[DLPNO-CCSD(T)/CBS//B3LYP-D4 plus ωB97M-V/SMD solvation with no outer waters and a literature proton hydration energy] aqueous half-reaction [Pd(OH)4(H2O)2] + 2 e⁻ ⇌ [Pd(OH)4]²⁻ + 2 H2O (remark: the same calculation in ωB97M-V/SMD missed its lab check; the method's mean absolute error on like measurements is 0.29 V): standard reduction potential vs. SHE = 0.79 V
[r²SCAN-D4/SMD//B3LYP-D4 with 12 explicit outer waters] aqueous half-reaction [Mn(NH3)6]³⁺ + e⁻ ⇌ [Mn(NH3)6]²⁺ (remark: the method's mean absolute error on like measurements is 0.30 V): standard reduction potential vs. SHE = 0.45 V
[ωB97M-V/C-PCM//B3LYP-D4 with no outer waters and a literature proton hydration energy] aqueous half-reaction [Cu(C6H4NO2)(H2O)4]⁺ + e⁻ ⇌ [Cu(C6H4NO2)(H2O)] + 3 H2O, ligand, in any protonation state: picolinate (remark: the same calculation in ωB97M-V/SMD missed its lab check; a structure keeps a stray imaginary mode): standard reduction potential vs. SHE = 0.40 V
[r²SCAN-D4/SMD//B3LYP-D4 with no outer waters and a literature proton hydration energy] aqueous half-reaction [Cu(C2H4NO2)2(H2O)] + e⁻ ⇌ [Cu(C2H4NO2)2]⁻ + H2O, ligand, in any protonation state: glycinate (remark: the same calculation in ωB97M-V/SMD missed its lab check; the method's mean absolute error on like measurements is 0.26 V): standard reduction potential vs. SHE = -0.63 V
[r²SCAN-D4/SMD//B3LYP-D4 with no outer waters and a literature proton hydration energy] aqueous half-reaction [CeF2(H2O)6]²⁺ + e⁻ ⇌ [CeF2(H2O)6]⁺ (remark: the same calculation in ωB97M-V/SMD missed its lab check; the method's mean absolute error on like measurements is 0.26 V; Ce's f orbital was held fixed, which can move it by several kJ/mol): standard reduction potential vs. SHE = 0.59 V
[r²SCAN-D4/SMD//B3LYP-D4 with 12 explicit outer waters] aqueous half-reaction [Au(OH)2(H2O)2]⁺ + 2 H⁺ + 2 e⁻ ⇌ [Au(H2O)2]⁺ + 2 H2O (remark: the method's mean absolute error on like measurements is 0.30 V): standard reduction potential vs. SHE = 1.01 V
[LC-ωPBE-D3(BJ)/SMD//B3LYP-D4 with no outer waters and a literature proton hydration energy] aqueous half-reaction [MoO2(OH)2(H2O)] + e⁻ ⇌ [MoO(OH)4]⁻ (remark: the same calculation in ωB97M-V/SMD missed its lab check; the method's mean absolute error on like measurements is 0.44 V): standard reduction potential vs. SHE = 0.03 V
[r²SCAN-D4/SMD//B3LYP-D4 with no outer waters] aqueous half-reaction [MoOCl(OH)2(H2O)2] + H⁺ + e⁻ ⇌ [MoCl(OH)3(H2O)2] (remark: the same calculation in ωB97M-V/SMD missed its lab check; the method's mean absolute error on like measurements is 0.26 V): standard reduction potential vs. SHE = -0.44 V
[ωB97M-V/SMD//B3LYP-D4 with 12 explicit outer waters] aqueous half-reaction [Ru(C2H8N2)(H2O)4]³⁺ + e⁻ ⇌ [Ru(C2H8N2)(H2O)4]²⁺, ligand, in any protonation state: ethylenediamine (remark: the method's mean absolute error on like measurements is 0.19 V): standard reduction potential vs. SHE = 0.14 V
[ωB97M-V/C-PCM//B3LYP-D4 with no outer waters] aqueous half-reaction [SnCl3(OH)3]²⁻ + 2 H⁺ + 2 e⁻ ⇌ [SnCl3(OH)]²⁻ + 2 H2O (remark: the same calculation in ωB97M-V/SMD missed its lab check): standard reduction potential vs. SHE = 0.31 V
[ωB97M-V/SMD//B3LYP-D4 with no outer waters and a literature proton hydration energy] aqueous half-reaction [Ir(NH3)6]⁴⁺ + e⁻ ⇌ [Ir(NH3)6]³⁺ (remark: this method missed its lab check; the method's mean absolute error on like measurements is 0.49 V): standard reduction potential vs. SHE = 3.15 V
[PBE0-D3(BJ)/SMD//B3LYP-D4 with no outer waters] aqueous half-reaction [CrOF4(OH)]⁻ + 3 H⁺ + 3 e⁻ ⇌ [CrF4(H2O)2]⁻ (remark: the same calculation in ωB97M-V/SMD missed its lab check; the method's mean absolute error on like measurements is 0.38 V): standard reduction potential vs. SHE = 2.14 V
[PBE0-D3(BJ)/SMD//B3LYP-D4 with 12 explicit outer waters] aqueous half-reaction [VF4(H2O)2]⁻ + e⁻ ⇌ [VF4(H2O)2]²⁻ (remark: the method's mean absolute error on like measurements is 0.19 V): standard reduction potential vs. SHE = -1.00 V
[PBE0-D3(BJ)/SMD//B3LYP-D4 with no outer waters and a literature proton hydration energy] aqueous half-reaction [CrF2(H2O)4]⁺ + e⁻ ⇌ [CrF2(H2O)3] + H2O (remark: the same calculation in ωB97M-V/SMD missed its lab check; the method's mean absolute error on like measurements is 0.38 V): standard reduction potential vs. SHE = -0.48 V
[ωB97M-V/C-PCM//B3LYP-D4 with no outer waters and a literature proton hydration energy] the aqueous half-reaction [RuF3(OH)(H2O)2] + e⁻ ⇌ [RuF3(OH)(H2O)2]⁻ (remark: the same calculation in ωB97M-V/SMD missed its lab check): standard reduction potential vs. SHE = 0.67 V
[ωB97M-V/C-PCM//B3LYP-D4 with no outer waters and a literature proton hydration energy] aqueous half-reaction [VOCl2(OH)(H2O)2] + e⁻ ⇌ [VOCl2(OH)(H2O)]⁻ + H2O (remark: the same calculation in ωB97M-V/SMD missed its lab check): standard reduction potential vs. SHE = 1.39 V
[ωB97M-V/SMD//B3LYP-D4 with no outer waters] half-reaction [SbF₂(OH)₄]⁻(aq) + 2 H⁺(aq) + 2 e⁻ → [SbF₂(OH)₂]⁻(aq) + 2 H₂O (remark: this method missed its lab check; the method's mean absolute error on like measurements is 0.49 V): standard reduction potential vs. SHE = 0.53 V
[ωB97M-V/SMD//B3LYP-D4 with no outer waters and a literature proton hydration energy] the aqueous half-reaction [Co(HO2)(H2O2)(O2)(H2O)3] + e⁻ ⇌ [Co(HO2)3(H2O)3]⁻, ligand, in any protonation state: peroxide (remark: this method missed its lab check; the method's mean absolute error on like measurements is 0.49 V; a ligand is largely a radical, so the oxidation state is only formal): standard reduction potential vs. SHE = 0.31 V
[ωB97M-V/C-PCM//B3LYP-D4 with no outer waters and a literature proton hydration energy] aqueous half-reaction [Cu(C3H6NO3)(H2O)4]⁺ + e⁻ ⇌ [Cu(C3H6NO3)(H2O)2] + 2 H2O, ligand, in any protonation state: L-serinate (remark: the same calculation in ωB97M-V/SMD missed its lab check; a structure keeps a stray imaginary mode): standard reduction potential vs. SHE = 0.23 V
[PBE0-D3(BJ)/SMD//B3LYP-D4 with no outer waters] aqueous half-reaction [Fe(OH)4]⁻ + H⁺ + e⁻ ⇌ [Fe(OH)3(H2O)]⁻ (remark: the same calculation in ωB97M-V/SMD missed its lab check; the method's mean absolute error on like measurements is 0.38 V): standard reduction potential vs. SHE = -0.09 V
[PBE0-D3(BJ)/SMD//B3LYP-D4 with no outer waters and a literature proton hydration energy] aqueous half-reaction [IrCl2(H2O)4]²⁺ + e⁻ ⇌ [IrCl2(H2O)4]⁺ (remark: the same calculation in ωB97M-V/SMD missed its lab check; the method's mean absolute error on like measurements is 0.38 V): standard reduction potential vs. SHE = 2.04 V
[r²SCAN-D4/SMD//B3LYP-D4 with no outer waters and a literature proton hydration energy] the aqueous half-reaction [RuOF4(H2O)] + 2 e⁻ ⇌ [RuF4(OH)2]²⁻ (remark: the same calculation in ωB97M-V/SMD missed its lab check; the method's mean absolute error on like measurements is 0.26 V): standard reduction potential vs. SHE = 1.21 V
[ωB97M-V/SMD//B3LYP-D4 with no outer waters] the aqueous half-reaction [Mo(OH)4(H2O)2] + H⁺ + e⁻ ⇌ [Mo(OH)3(H2O)3] (remark: this method missed its lab check; the method's mean absolute error on like measurements is 0.49 V): standard reduction potential vs. SHE = -0.39 V
[DLPNO-CCSD(T)/CBS//B3LYP-D4 plus ωB97M-V/SMD solvation with no outer waters and a literature proton hydration energy] aqueous half-reaction [AuCl(H2O)3]²⁺ + 2 e⁻ ⇌ [AuCl(H2O)] + 2 H2O (remark: the same calculation in ωB97M-V/SMD missed its lab check; the method's mean absolute error on like measurements is 0.29 V): standard reduction potential vs. SHE = 2.07 V
[LC-ωPBE-D3(BJ)/SMD//B3LYP-D4 with no outer waters] aqueous half-reaction [MoO(H2O)5]²⁺ + H⁺ + e⁻ ⇌ [Mo(OH)(H2O)5]²⁺ (remark: the same calculation in ωB97M-V/SMD missed its lab check; the method's mean absolute error on like measurements is 0.44 V): standard reduction potential vs. SHE = 0.25 V
[PBE0-D3(BJ)/SMD//B3LYP-D4 with 12 explicit outer waters] the aqueous half-reaction [MoF2(OH)3(H2O)]⁻ + H⁺ + e⁻ ⇌ [MoF2(OH)2(H2O)2]⁻ (remark: the method's mean absolute error on like measurements is 0.19 V): standard reduction potential vs. SHE = -0.05 V
[ωB97M-V/C-PCM//B3LYP-D4 with no outer waters] aqueous half-reaction [MoOF2(OH)(H2O)2] + H⁺ + e⁻ ⇌ [MoF2(OH)2(H2O)2] (remark: the same calculation in ωB97M-V/SMD missed its lab check; a structure keeps a stray imaginary mode): standard reduction potential vs. SHE = -0.13 V
[LC-ωPBE-D3(BJ)/SMD//B3LYP-D4 with no outer waters and a literature proton hydration energy] aqueous half-reaction [Ru(OH)4(H2O)2] + e⁻ ⇌ [Ru(OH)4(H2O)2]⁻ (remark: the same calculation in ωB97M-V/SMD missed its lab check; the method's mean absolute error on like measurements is 0.44 V): standard reduction potential vs. SHE = -0.11 V
[ωB97M-V/SMD//B3LYP-D4 with no outer waters and a literature proton hydration energy] aqueous half-reaction [Cu(OH)2(H2O)3] + e⁻ ⇌ [Cu(OH)2]⁻ + 3 H2O (remark: this method missed its lab check; the method's mean absolute error on like measurements is 0.49 V): standard reduction potential vs. SHE = 0.51 V
[LC-ωPBE-D3(BJ)/SMD//B3LYP-D4 with no outer waters and a literature proton hydration energy] the aqueous half-reaction [VO(OH)(H2O)4]²⁺ + e⁻ ⇌ [VO(OH)(H2O)4]⁺ (remark: the same calculation in ωB97M-V/SMD missed its lab check; the method's mean absolute error on like measurements is 0.44 V): standard reduction potential vs. SHE = 1.74 V
[r²SCAN-D4/SMD//B3LYP-D4 with 12 explicit outer waters] aqueous half-reaction [Ir(OH)6]²⁻ + H⁺ + e⁻ ⇌ [Ir(OH)5(H2O)]²⁻ (remark: the method's mean absolute error on like measurements is 0.30 V): standard reduction potential vs. SHE = 0.15 V
[r²SCAN-D4/SMD//B3LYP-D4 with 12 explicit outer waters] the aqueous half-reaction [MoOF4(H2O)] + e⁻ ⇌ [MoOF4(H2O)]⁻ (remark: the method's mean absolute error on like measurements is 0.30 V): standard reduction potential vs. SHE = 0.81 V